DFT results

crystal; symmetry; functional; single-crystal elastic constant C44 [GPa]; Poisson's ratio (Hill); speed of sound (longitudinal, polycrystalline) [km s⁻¹]; transverse elastic wave velocity in the polycrystal [km s⁻¹]; Debye temperature from elastic wave velocities [K]
Cd2HgZn2S5; R3m; Stillinger-Weber (force field); 28.60; 0.306; 4.873; 2.576; 302.7